Compound & Space group & System & Method & Result \\
\hline
magnesium cyanamide (MgCN2) & R-3m, no. 166 & +0.5% [0001] uniaxial strain & CHGNet 0.3.0 (machine-learned potential) & energy relative to the unstrained cell 0.206 meV/atom; uniaxial stress, positive in tension 1.244 GPa \\
V2WSi6 & C222 & - & DFT-PBEsol & lowest optical phonon at the zone centre (negative if imaginary) 156.7 cm⁻¹; electron-phonon coupling constant λ 0.287; electrons' mean free path at 300 K 6.660 nm \\